{"compound": "monoclinic (P21/c) Hf0.5Zr0.5O2", "system": "clamped to the polar phase's (001) plane at +1% biaxial strain, in its own lowest orientation, one quasi-random Hf16Zr16O64 cell", "method": "r²SCAN+rVV10", "Born effective charge Z* of Hf (average) [e]": 5.18, "Born effective charge Z* of Zr (average) [e]": 5.25, "Born effective charge Z* of O (average) [e]": -2.61}